Simulation summary

a-In-Zn-O (cation ratio In:Zn = 1:3), O atom (bonded to 3 In and 1 Zn; to 2 In and 2 Zn without the defect; 3.13 Å from the defect) at an O vacancy holding one H (charge +1; as H on metal; the missing O was bonded to 3 In and 1 Zn; nearest metals In at 2.0 Å, In at 2.3 Å, Zn at 2.6 Å, In at 2.7 Å and In at 3.6 Å) | HSE06 on r²SCAN geometries (remark: such values missed their lab check; a learned potential made the glass; the sign means little, as η is near 1) | C_Q(¹⁷O): -3.10 MHz